Simulation summary

DFT (r2SCAN) predicts that LaPrCu2O2S2 (space group No. 99) has an energy offset between the first and second valence bands of 0.00 eV.
DFT (r2SCAN) predicts that CmCd3P3 (space group P63/mmc) has an average Bader charge of Cm of 1.66 e, an average QTAIM charge of Cd of 0.62 e and an average QTAIM charge of P of -1.17 e.